Simulation summary

Calculations on interstitial Ir in α-Al2O3 in R-3c (charge +2, spin 1/2, about Ci symmetry, nucleus: O with 4 Al at 1.85 to 1.99 Å, 4.68 Å from the atom with the most spin, mean of 2 alike) with DD-PBE0 on HSE06 geometries yield a ¹⁷O A_iso of -4.80 MHz, an A_dip(¹⁷O) (A∥ = A_iso + 2A_dip) of -0.86 MHz, an eQV_zz/h at the ¹⁷O nucleus of 2.30 MHz and a net unpaired spin inside the atomic Voronoi polyhedron of 0.005 electrons.